Calculated properties

Zr2RuO6 (zirconium ruthenium oxide) (Pc, monoclinic); r2SCAN meta-GGA; enthalpy of formation -2.84 eV/atom
BiTiSiO5 (C2/c); r²SCAN+U+rVV10; enthalpy of formation -2.61 eV/atom
ScTi3N5 (scandium titanium nitride) (Cmc21, orthorhombic); r2SCAN meta-GGA; enthalpy of formation -1.76 eV/atom
As2S3 (R3c), no spin; r²SCAN+rVV10; enthalpy of formation -0.15 eV/atom [lab value: As2S3 (α, orpiment, P21/c): formation enthalpy -85.8 kJ/mol (298.15 K)]
TcMn6Os intermetallic (P-6m2, hexagonal); DFT (PBEsol); enthalpy of formation 0.03 eV/atom
LiMgSc5V2N8 (R3m, rhombohedral); r2SCAN meta-GGA; enthalpy of formation -1.65 eV/atom
Au3P2 (gold phosphide) (Cmcm, orthorhombic), no spin; r²SCAN+rVV10; enthalpy of formation -0.01 eV/atom
CuTiO2 (copper titanium oxide) (P-1, triclinic); r²SCAN+U; enthalpy of formation -2.33 eV/atom
BiAuHfTe4 (bismuth gold hafnium telluride) (P2/m, monoclinic); r²SCAN+rVV10; enthalpy of formation -0.38 eV/atom
Bi2Sb2Se3 (R-3m, rhombohedral); r²SCAN+D4; enthalpy of formation -0.30 eV/atom
MoMn2B4 (molybdenum manganese boride) (Immm, orthorhombic); revTPSS; enthalpy of formation -0.55 eV/atom
Cu2AsF (Cmcm, orthorhombic); r²SCAN+rVV10; enthalpy of formation -0.48 eV/atom
Ti5O8 (titanium oxide) (Cmcm, orthorhombic); r²SCAN+U; enthalpy of formation -3.19 eV/atom
V2WO7 (P21); r²SCAN+U+rVV10; enthalpy of formation -2.33 eV/atom
MgBeB4C4 (Cm, monoclinic); r²SCAN+rVV10; enthalpy of formation -0.16 eV/atom
NbNi2As3 (C2/m); r²SCAN+rVV10; enthalpy of formation -0.36 eV/atom
YNiNbO5 (yttrium nickel niobium oxide) (P-1, triclinic); r²SCAN+U; enthalpy of formation -2.91 eV/atom
MoBr4Cl (P-1); r²SCAN+U+rVV10; enthalpy of formation -0.56 eV/atom
GaHf2O4 (gallium hafnium oxide) (P1, triclinic); r2SCAN meta-GGA; enthalpy of formation -3.17 eV/atom
Ac3BiS3 (actinium bismuth sulfide) (R3c, rhombohedral); r²SCAN+rVV10; enthalpy of formation -2.13 eV/atom
LaYC2 (Pmn21); DFT (PBEsol); enthalpy of formation -0.22 eV/atom
InN (P42/mnm); r2SCAN meta-GGA; enthalpy of formation -0.05 eV/atom [lab value: InN (P63mc): formation enthalpy -4.2 kcal/mol (298 K)]
HgCd2BeTe4 (mercury cadmium beryllium telluride) (Pmn21, orthorhombic); r²SCAN+rVV10; enthalpy of formation -0.40 eV/atom
Bi4Se5 (bismuth selenide) (P4/mmm, tetragonal); r²SCAN+rVV10; enthalpy of formation -0.20 eV/atom
Re5Os4B (rhenium osmium boride) (P63/mmc, hexagonal); r2SCAN meta-GGA; enthalpy of formation -0.06 eV/atom
Ti8OsCu2Te (titanium osmium copper telluride) (P3m1, trigonal); HSE06+D3; enthalpy of formation -0.24 eV/atom
LaGe3N5 (P21/c, monoclinic); r2SCAN meta-GGA; enthalpy of formation -0.57 eV/atom
MnCuZnP2 (Immm); r²SCAN+rVV10; enthalpy of formation -0.08 eV/atom
Zn2Ga2AlAs3S2 (R3m, rhombohedral); HSE06 hybrid DFT; enthalpy of formation -0.67 eV/atom
TaVC2 (tantalum vanadium carbide) (R-3m, rhombohedral), no spin; r2SCAN meta-GGA; enthalpy of formation -0.58 eV/atom
Co2GaAs (cobalt gallium arsenide) (P21, monoclinic); r2SCAN meta-GGA; enthalpy of formation -0.04 eV/atom
CdMn3Ti2O8 (C2221); r²SCAN+U; enthalpy of formation -2.49 eV/atom